Simulation summary

PBEsol on r2SCAN geometries predicts that platinum impurity atoms dissolved in MoP (P-6m2, no. 187) (rich limits from the elemental reference phases or the onset of spontaneous vacancy formation, neglecting secondary compound phases) (remark: the same calculation in r2SCAN missed its lab check) has an equilibrium activation energy Q for diffusion via P vacancies in the Mo-rich limit, measured from its lowest-energy site of 3.26 eV and an equilibrium Ea for P-vacancy-assisted diffusion from the ground-state site, P-rich of 7.36 eV.